Simulation summary

- magnesium telluride (MgTe) in Fm-3m, uniaxial [001] strain of -0.5%: HSE06+BSE optical transition energy (median) 4.279 eV